DFT results

## Zr$_{6}$GaP$_{2}$ (space group #189), +1.5% equibiaxial strain in (0001)
hybrid DFT (HSE06) results
theoretical energy band gap: 0.00 eV

## Hf4WSe6Te4 (space group P3m1)
hybrid DFT (HSE06) results
theoretical energy band gap: 0.00 eV

## MoSe2 (space group R-3m)
hybrid DFT (HSE06) results
theoretical energy band gap: 0.00 eV
experiment: MoSe2 (P63/mmc): band gap = 1.1 eV (n-type)

## Ag$_{2}$SbGaSe$_{4}$ (space group #5)
M06 results
theoretical energy band gap: 2.00 eV

## phosphorus(III) oxide (P$_{2}$O$_{3}$) (space group #160)
HSE06+D3 results
theoretical energy band gap: 5.43 eV

## Co$_{4}$Fe$_{3}$Pd (space group #187)
rSCAN results
theoretical energy band gap: 0.00 eV

## Ta2Ru4NiPt (space group P4/mmm)
hybrid DFT (HSE06) results
theoretical energy band gap: 0.00 eV

## B20 chromium monosilicide
M06-SX results
theoretical energy band gap: 0.00 eV
experiment: band gap = 0 eV (metallic, no gap)

## Hf$_{2}$TiO (space group #9), constrained to the Hf$_{2}$ZrO lattice
hybrid DFT (HSE06) results
theoretical energy band gap: 0.00 eV

## W$_{3}$MoO$_{12}$ (space group #107)
DFT (r2SCAN) results
theoretical energy band gap: 0.68 eV

## C$_{4}$Cl$_{6}$Ge$_{2}$O$_{4}$Ru (space group #14)
HSE06+D3 results
theoretical energy band gap: 4.39 eV

## TiAsTe$_{4}$ (space group #10)
r2SCAN+D3(BJ) results
theoretical energy band gap: 0.00 eV

## Na$_{2}$BeSnP$_{2}$ (space group #156)
hybrid DFT (HSE06) results
theoretical energy band gap: 1.41 eV

## Ce4Pt3AuIn2 (space group Amm2)
MS1 results
theoretical energy band gap: 0.00 eV

## ScGa$_{2}$AlN$_{4}$ (space group #25)
PBE0 results
theoretical energy band gap: 4.52 eV

## SrHOF (space group #186), shear strain of +3% between the [1$\bar{1}$00] and [11$\bar{2}$0] directions
DFT (PBEsol) results
theoretical energy band gap: 4.63 eV